When the reaction Hf(NEtMe)4 → C12H31HfN4* + H* (by C-H scission; Hf(NEtMe)4 = tetrakis(ethylmethylamido)hafnium) on bare (110) face of tungsten (A = 1.13 nm² per cell) is calculated with r2SCAN+rVV10 (remark: crowded by its periodic images), the transition-state Bader charge of the reacting W atom is 0.18 e, the transition-state Bader charge of the reacting C atom is 0.15 e and the transition-state Bader charge of the reacting H atom is -0.15 e.